Calculated properties

amorphous Ga-Zn oxide (Ga:Zn = 1:5), Zn atom (bonded to 4 O at 1.95 to 2.00 Å), defect-free, quenched sample 7 by HSE06 on r²SCAN geometries (remark: such values missed their lab check; a learned potential made the glass) -> C_Q(⁶⁷Zn) -16.4 MHz